TASK run on Cs2HfSe3 in Cmcm finished: theoretical energy band gap = 2.71 eV
LAK run on Hg5Cu in P4/mmm (remark: doubtful: it includes the strain energy of another functional's geometry) finished: formation energy = 0.39 eV/atom